L12 Ni3Ge (space group Pm-3m) | PBEsol (remark: doubtful) | bulk resistivity at room temperature: 36.7 μΩ cm